{"formula": "Li", "sg": "Im-3m", "case": "+0.8% biaxial strain in the (001) plane", "xc": "PET-OMAD-S (machine-learned potential)", "strain energy [meV per atom]": 0.008, "mean in-plane stress σ_∥ (positive = tensile) [GPa]": 0.020}
{"formula": "ZnMgO2", "sg": "P3m1, trigonal", "case": "uniaxially strained by +4.5% along [0001], zero transverse strain", "xc": "rigid-ion Morse (force field)", "strain energy [meV per atom]": 11.46, "σ (uniaxial, tension positive) [GPa]": 6.984}
{"formula": "NiSi3P4", "sg": "I-42m, tetragonal", "case": "ε_biax = +2% in the (001) plane, all other strains zero", "xc": "DFT (PBEsol)", "strain energy [meV per atom]": 10.25, "mean in-plane stress σ_∥ (positive = tensile) [GPa]": 4.612}
{"formula": "HfSiC2", "sg": "P-4m2, tetragonal", "case": "+1.5% (001) biaxial strain", "xc": "LAK", "strain energy [meV per atom]": 5.017, "mean in-plane stress σ_∥ (positive = tensile) [GPa]": 4.080}
{"formula": "zinc(II) oxide", "sg": "F-43m, cubic", "case": "uniaxially strained by +2% along [001]", "xc": "PET-MAD-S 1.6+D3(BJ) (machine-learned potential)", "strain energy [meV per atom]": 0.693, "σ (uniaxial, tension positive) [GPa]": 1.035}
{"formula": "rock-salt NaBr", "sg": "Fm-3m", "case": "+1% uniaxial strain along [001]", "xc": "r2SCAN+D3(BJ)", "strain energy [meV per atom]": 0.377, "σ (uniaxial, tension positive) [GPa]": 0.491}
{"formula": "K2NiF4-type strontium orthotitanate", "case": "ε_biax = -3% in the (001) plane, all other strains zero", "xc": "PET-MAD-S 1.6 (machine-learned potential)", "strain energy [meV per atom]": 27.53, "mean in-plane stress σ_∥ (positive = tensile) [GPa]": -11.78}
{"formula": "LiKTe", "sg": "P4/nmm, tetragonal", "case": "uniaxially strained by +2% along [001], zero transverse strain", "xc": "DFT (PBEsol)", "strain energy [meV per atom]": 0.747, "σ (uniaxial, tension positive) [GPa]": 0.599}
{"formula": "antifluorite magnesium silicide", "case": "uniaxially strained by +2.4% along [111], zero transverse strain", "xc": "DFT (PBEsol)", "strain energy [meV per atom]": 4.253, "σ (uniaxial, tension positive) [GPa]": 2.628}
{"formula": "CaC2-I", "sg": "I4/mmm", "case": "-3% uniaxial strain along [110]", "xc": "DFT (PBEsol)", "strain energy [meV per atom]": 5.623, "σ (uniaxial, tension positive) [GPa]": -3.912}
{"formula": "KO3Br", "sg": "R3m, rhombohedral", "case": "+1.2% (0001) biaxial strain", "xc": "DFT (PBEsol)", "strain energy [meV per atom]": 0.481, "mean in-plane stress σ_∥ (positive = tensile) [GPa]": 0.536}
{"formula": "SiC", "sg": "Cmmm", "case": "+6.75% shear strain between [010] and [100]", "xc": "DFT-LDA", "strain energy [meV per atom]": 2.914, "shear stress [GPa]": 1.046}